Computed values

Within DFT-r2SCAN, hexagonal Ga5 Ni1 Y3 (P$\bar{6}$2m, #189) is found to have an interband ε2 (3 eV) of 17 and an interband ε2 (5 eV) of 8.1.
Within r2SCAN+U+rVV10, monoclinic Cl4 Fe1 Sn1 (P2$_{1}$/c, #14) is found to have an energy above hull of 26 meV/atom, a density of 3.49 g/cm³ and a formation energy with spin-orbit coupling of -1.148 eV/atom.
Within DFT-r2SCAN, hexagonal Au1 Ba1 Ga1 (P$\bar{6}$m2, #187) is found to have a bulk modulus of 48 GPa.
tetragonal Pd5 Ti3 (P4/mmm, #123) was studied in DFT-r2SCAN, where its volume equals 15.3 Å³ per atom.